formula	symmetry	system	method	remark	surface energy [J/m2]
Ti2W (010)	P21/m	8.9 Å thick film	SevenNet-0 (machine-learned potential)	-	2.32
CrRu2	C2/m	(100) surface, 9.3 Å film	MACE-MPA-0 (machine-learned potential)	-	2.86
Pd3Te2	Cmcm	(100) surface, 3.9 Å film	BEEF-vdW	doubtful: it includes the strain energy of another functional's geometry	0.38
Ti3Ni5 (110)	P4/mmm	4.3 Å thick film	SevenNet-l3i5 (machine-learned potential)	-	1.24
MnCo4Ga5 (110)	P4/mmm	4.0 Å thick film	MACE-MPA-0 (machine-learned potential)	-	1.46
Fe4Al3Si (110)	P4/mmm	9.9 Å thick film	DFT (PBEsol)	-	2.36
RuNiCu2 (11-20)	R3m	5.1 Å thick film	DFT (PBEsol)	-	2.45
HfNiP (010)	Pnma	5.5 Å thick film	hybrid DFT (HSE06)	doubtful: it includes the strain energy of another functional's geometry	2.22
Sc3Ni2Ga (110)	P4/mmm	9.0 Å thick film	MACE-MPA-0 (machine-learned potential)	-	1.14
Hf2PdAu3 (110)	P4mm	7.4 Å thick film	MACE-MPA-0 (machine-learned potential)	-	1.21
La2Hf2O5Se2	I4/mmm	(101) surface, 12.0 Å film	MACE-MPA-0 (machine-learned potential)	-	0.89
Y3Pd2 (100)	P4/mbm	7.7 Å thick film	SevenNet-l3i5 (machine-learned potential)	-	0.74